Computed values

Within PBEsol, Rb6OPo2 (space group P-3m1) is found to have a m<sub>e</sub>* of 0.19 m0. Within HSE06, B2NP (space group R3m) (+0.75% biaxial strain in the (0001) plane) is found to have a calculated VBM–CBM gap of 1.12 eV. tetragonal Au<sub>5</sub>AgGa (space group P4/mmm) was studied in PBEsol, where its elastic constant C<sub>44</sub> equals 34.35 GPa, its isotropic Poisson ratio (VRH) equals 0.428, its isotropic aggregate V<sub>P</sub> equals 3.262 km s⁻¹, its polycrystalline transverse sound velocity equals 1.153 km s⁻¹ and its Debye temperature (elastic) equals 150.3 K. Within r2SCAN, cubic Mo<sub>3</sub>Rh (space group Pm-3n) is found to have a density of states within about 0.2 eV of the Fermi energy of 1.256 states/eV per atom. Within SevenNet-0 (machine-learned potential), rhombohedral InAl<sub>4</sub>Sb<sub>3</sub>As<sub>2</sub> (space group R3m) is found to have a volume per atom of 28.7 Å³/atom. rhombohedral SrIn<sub>3</sub> (space group R-3m) was studied in r2SCAN, where its ab-plane ρ × λ equals 22.24 10⁻¹⁶ Ω m² and its ρλ along the c-axis equals 23.40 10⁻¹⁶ Ω m². monoclinic CsScTe<sub>2</sub> (space group C2/c) was studied in PBEsol, where its incompressibility equals 11 GPa. Within r2SCAN, cubic Sc<sub>4</sub>O (space group Pm-3m) is found to have a ΔH<sub>f</sub> of -1.18 eV per atom. PbSi3CGe3 (space group Pmm2) (+1.2% biaxial strain in the (100) plane) was studied in GFN1-xTB (tight binding), where its lowest ω<sub>opt</sub>(Γ) (< 0 if imaginary) equals 57.22 1/cm. monoclinic MgAg<sub>2</sub>SnSSe<sub>3</sub> (space group Cm) was studied in PBEsol, where its ΔH<sub>f</sub> equals -0.47 eV per atom. rhombohedral SnZrCl<sub>6</sub> (space group R-3) was studied in AM05, where its incompressibility equals 10 GPa. K2NiF4-type Ba<sub>2</sub>SnO<sub>4</sub> ([110] axis strained uniaxially by +1%) was studied in PBEsol, where its lowest ω<sub>opt</sub>(Γ) (< 0 if imaginary) equals 82.58 1/cm, its one-third of the trace of the high-frequency dielectric tensor equals 4.402 and its static refractive index n(0) averaged over directions equals 2.098. Within mBEEF, orthorhombic Sc<sub>3</sub>SiTeSe (space group Imm2) is found to have a density of states within about 0.4 eV of the Fermi energy of 0.381 states/eV per atom and an energy of mixing ΔE<sub>mix</sub> (reference states: Sc<sub>3</sub>SiSe<sub>2</sub> and Sc<sub>3</sub>SiTe<sub>2</sub>, both in space group Immm) of 20.21 meV per atom. Within r2SCAN, rhombohedral LaBiRuAlO<sub>6</sub> (space group R3) is found to have a density of states within about 0.2 eV of the Fermi energy of 0.410 states/eV per atom, a spin polarization P close to the Fermi level of -99.91 % and a maximum spin magnetic moment on a single atom of 0.652 μB. orthorhombic MgPb<sub>4</sub>Se<sub>2</sub>S<sub>3</sub> (space group Imm2) was studied in r2SCAN, where its directionally averaged hole effective mass (harmonic mean) equals 0.238 m0 and its maximum zone-centre vibrational frequency of the computational cell equals 262.1 1/cm. monoclinic NaHfZrN<sub>3</sub> (space group C2/m) was studied in PBEsol, where its ΔH<sub>f</sub> equals -1.50 eV per atom. monoclinic ordered Zr<sub>0.5</sub>Ti<sub>0.5</sub>Te<sub>3</sub> (space group Pm) was studied in rVV10, where its lowest ω<sub>opt</sub>(Γ) (< 0 if imaginary) equals 33.16 1/cm. orthorhombic Ca<sub>2</sub>Al<sub>2</sub>O<sub>5</sub> (space group Fmmm) was studied in PBEsol, where its arithmetic mean of the Voigt and Reuss shear moduli equals 72.34 GPa, its E<sub>Hill</sub> equals 185.3 GPa, its isotropic Poisson ratio (VRH) equals 0.281, its isotropic aggregate V<sub>P</sub> equals 8.245 km s⁻¹, its polycrystalline transverse sound velocity equals 4.553 km s⁻¹ and its Debye temperature (elastic) equals 672.7 K. Within r2SCAN, WSnS2Se2 (space group P-3m1) (remark: doubtful: it includes the strain energy of another functional's geometry) is found to have a ΔH<sub>f</sub> of -0.37 eV per atom. Within N12, SrCa5O6 (space group C2/m) (-0.5% biaxial strain in the (001) plane) is found to have a volume per atom of 13.9 Å³/atom. Within AM05, trigonal Ba<sub>2</sub>CaSrNb<sub>2</sub>O<sub>9</sub> (space group P-3m1) is found to have a volume per atom of 15.5 Å³/atom. monoclinic Ca<sub>3</sub>Sn<sub>2</sub>PbTe<sub>6</sub> (space group C2/m) was studied in PBEsol, where its isotropic aggregate V<sub>P</sub> equals 3.629 km s⁻¹, its polycrystalline transverse sound velocity equals 2.056 km s⁻¹ and its Debye temperature (elastic) equals 215.1 K. Within r2SCAN, tetragonal Cu<sub>4</sub>MnSe<sub>4</sub> (space group I-42m) (under 8 GPa pressure) is found to have a calculated VBM–CBM gap of 0.00 eV. tetragonal Sn<sub>2</sub>PbSi (space group I-42d) was studied in MS2 (remark: doubtful: it includes the strain energy of another functional's geometry), where its ΔH<sub>f</sub> equals 0.22 eV per atom. Within r2SCAN, tetragonal Ti<sub>2</sub>W (space group I4/mmm) (+3% biaxial strain parallel to (001)) is found to have a lattice constant a of 3.320 angstrom, a lattice parameter c of 9.126 angstrom, a theoretical density of 9.231 g/cc, an average nearest-neighbor distance of 2.738 angstrom, a minimum first-shell distance around Ti of 2.738 angstrom and a (001) out-of-plane strain of -4.642 %. Within LDA, cubic Ba<sub>2</sub>MnTeO<sub>6</sub> (space group Fm-3m) (remark: not the ground state; doubtful: it includes the strain energy of another functional's geometry) is found to have a ΔH<sub>f</sub> of -2.34 eV per atom. orthorhombic SnCl<sub>3</sub>Br (space group Pmn2<sub>1</sub>) (under 3 GPa pressure) was studied in LDA, where its calculated lowest direct bandgap equals 2.531 eV. rhombohedral CsAuF<sub>6</sub> (space group R-3m) (+1% biaxial strain parallel to (0001)) was studied in r2SCAN, where its lowest ω<sub>opt</sub>(Γ) (< 0 if imaginary) equals -35.72 1/cm. cuprite (Cu<sub>2</sub>O) ((111) biaxial strain, ε<sub>∥</sub> = +3%, ε<sub>⊥</sub> = 0) was studied in r2SCAN, where its mean in-plane normal stress in the tension-positive convention equals 6.846 GPa. Sc3Bi2 (space group R-3m) was studied in r2SCAN, where its lowest ω<sub>opt</sub>(Γ) (< 0 if imaginary) equals 39.01 1/cm. monoclinic BeHgS<sub>2</sub> (space group Cm) (+0.75% biaxial strain parallel to (001)) was studied in r2SCAN, where its lattice constant a equals 12.52 angstrom, its b equals 3.733 angstrom, its lattice parameter c equals 6.742 angstrom, its theoretical density equals 5.831 g/cc, its average nearest-neighbor distance equals 2.222 angstrom and its minimum first-shell distance around Hg equals 2.513 angstrom. Within r2SCAN, SrErAu2Ga2 (space group P-3m1) is found to have a net spin moment of 0.50 μB/atom.